{"formula": "Ca3GaN3", "sg": "P63/m", "xc": "HSE06", "calculated E_g [eV]": 1.86}
{"formula": "RaSrN4", "sg": "C2", "xc": "HSE06", "calculated direct band gap [eV]": 0.87}
{"formula": "Mg(BF4)3", "sg": "P63/m", "xc": "r2SCAN+rVV10", "mean Bader effective charge Q_B of Mg [e]": 1.83, "mean Bader effective charge Q_B of B [e]": 2.52, "mean Bader effective charge Q_B of F [e]": -0.78}
{"formula": "Ba4Pd3ThO12", "sg": "R-3m", "xc": "r2SCAN", "m_e* [mₑ]": 8.60}